Calculations on fluorite-type cobalt disilicide ((001)-plane biaxial strain: +1.5%) with GGA-PBEsol yield a near-Fermi-level density of states (DOS, window half-width ≈ 0.2 eV) of 0.345 states/eV per atom, a ⟨vF⟩ of 7.368 10⁵ m/s and an energy relative to the unstrained structure of 3.812 meV per atom.
With r²SCAN, we obtain for SrAl2SnO6 in I-42m an average volume per atom of 10.3 Å3/atom.
With MACE-MPA-0 (machine-learned potential), we obtain for FeCoNi2 in Cm ((001)-plane biaxial strain: +3%) an energy relative to the unstrained structure of 16.34 meV per atom and an avg. in-plane stress (+ = tension) of 7.271 GPa.
Calculations on TaOTe in Pmn21 with revPBE yield a near-Fermi-level density of states (DOS, window half-width ≈ 0.2 eV) of 0.613 states/eV per atom.
With GGA-PBEsol, we obtain for CuInTe2 in R-3m a near-Fermi-level density of states (DOS, window half-width ≈ 0.2 eV) of 0.594 states/eV per atom and a ⟨vF⟩ of 6.651 10⁵ m/s.
With MACE-MPA-0+D3(BJ) (machine-learned potential), we obtain for cubic perovskite AlLaO3 (+2% uniaxial strain parallel to [110]) an energy relative to the unstrained structure of 4.399 meV per atom and a σ (uniaxial, tension positive) of 6.411 GPa.
With GGA-PBE, we obtain for Fe4Co in Fmmm (-1% uniaxial strain parallel to [010]) a longest center-to-vertex distance in the Co coordination polyhedron of 2.454 Å and a mean transverse strain ε_trans of 0.283 %.
With PBEsol+D3(BJ), we obtain for BeMg3Hg3S7 in R3m a formation enthalpy of -0.88 eV per atom.
Experimentally, AlSb (F-43m) has a band gap of 1.6 eV (300 K). Calculations on zincblende aluminium antimonide with LAK yield a calculated bandgap of 1.69 eV.
Calculations on Rb2YTe2F in Cmmm with GGA-PBE (remark: doubtful) yield a me* of 0.33 mₑ.
With GLLB-SC, we obtain for Ga4Al4P7As in P3m1 (-0.5% uniaxial strain along [0001]) a me* of 0.34 mₑ.
Calculations on a sheet of MnI2 with GGA-PBE (remark: not the ground state) yield a largest local magnetic moment (spin contribution) of 4.647 Bohr magnetons.
With GGA-PBEsol, we obtain for Ga4Br7 in R-3m a me* of 0.46 mₑ.
With GGA-PBEsol, we obtain for W3MoCrN5 in P3m1 (+0.5% uniaxial strain parallel to [0001]) (remark: doubtful) a net spin moment of 0.06 μB per atom.
With DFT-LDA, we obtain for Ga2AlAs2Sb in Imm2 a formation enthalpy of -0.27 eV per atom.
With GGA-PBE, we obtain for Fe2PBr in R3m a crystal density of 5.024 g/cc, an avg. NN distance rNN of 2.219 Å, a unit-cell edge length a of 3.612 Å, a unit-cell parameter c of 19.53 Å and an average Fe-site bond length (first coordination sphere) of 2.202 Å.